* gas-phase EI fragmentation pathway B(NCO)<sub>3</sub> + e⁻ → [B(NCO)<sub>2</sub>]⁺ + NCO + 2e⁻: PBE0-D3(BJ)//ωB97X-D3(BJ) (remark: not checked against measurements) reaction threshold energy from thermochemistry at 0 K 12.25 eV
* electron-attachment-induced H<sub>2</sub>O loss from gas-phase Co(CO)(NO)(OH<sub>2</sub>) giving Co(CO)(NO)⁻: B2GP-PLYP-D3(BJ)//ωB97X-D3(BJ) (remark: not checked against measurements) reaction threshold energy from thermochemistry at 0 K -0.87 eV
* electron-impact dissociative attachment of SOCl gas forming SO and Cl⁻: PBE0-D3(BJ)//ωB97X-D3(BJ) (remark: not checked against measurements) reaction threshold energy from thermochemistry at 0 K -1.09 eV
* electron-induced heterolysis SnH<sub>3</sub>(NH<sub>2</sub>) → SnH<sub>3</sub>⁺ + NH<sub>2</sub>⁻ in the gas phase: ωB97M-V//ωB97X-D3(BJ) (remark: not checked against measurements) reaction threshold energy from thermochemistry at 0 K 10.01 eV
* gas-phase ion-pair dissociation e⁻ + WOBr₄ → WBr₄⁺ + O⁻ + e⁻: r2SCAN-D4//ωB97X-D3(BJ) (remark: not checked against measurements) reaction threshold energy from thermochemistry at 0 K 12.34 eV
* Br⁺ fragment ion production via e⁻ + OsBr<sub>2</sub> → OsBr + Br⁺ + 2e⁻ in the gas phase: B2GP-PLYP-D3(BJ)//ωB97X-D3(BJ) (remark: not checked against measurements; includes a large, rough spin-orbit shift) reaction threshold energy from thermochemistry at 0 K 15.23 eV
* gas-phase dissociative electron attachment e⁻ + SiCl3(NHtBu) → SiCl3⁻ + NHtBu: r2SCAN-D4//ωB97X-D3(BJ) (remark: not checked against measurements) reaction threshold energy from thermochemistry at 0 K 1.43 eV
* gas-phase dissociative electron attachment e⁻ + HfCl2(NMe2)2 → HfCl2(NMe2)⁻ + NMe2: PBE0-D3(BJ)//ωB97X-D3(BJ) (remark: not checked against measurements) reaction threshold energy from thermochemistry at 0 K 3.29 eV
* gas-phase dissociative electron attachment e⁻ + ZnMe(hmds) → ZnMe + hmds⁻, hmds: bis(trimethylsilyl)amido: ωB97M-V//ωB97X-D3(BJ) (remark: not checked against measurements) reaction threshold energy from thermochemistry at 0 K 1.47 eV
* the gas-phase dissociative electron attachment e⁻ + Me-amd → CH3NC(CH3)NCH2 + H⁻, parent molecule: the neutral radical of the N,N'-dimethylacetamidinato ligand: PBE0-D3(BJ)//ωB97X-D3(BJ) (remark: not checked against measurements) reaction threshold energy from thermochemistry at 0 K 1.29 eV
* gas-phase dissociative ionization e⁻ + Ag(CNMe) → Ag⁺ + CNMe + 2 e⁻, CNMe: methyl isocyanide: r2SCAN-D4//ωB97X-D3(BJ) (remark: not checked against measurements) reaction threshold energy from thermochemistry at 0 K 8.25 eV
* electron-impact dissociative attachment of ZnCl(O<sub>2</sub>CH) gas forming Zn(O<sub>2</sub>CH) and Cl⁻: ωB97M-V//ωB97X-D3(BJ) (remark: not checked against measurements) reaction threshold energy from thermochemistry at 0 K 0.83 eV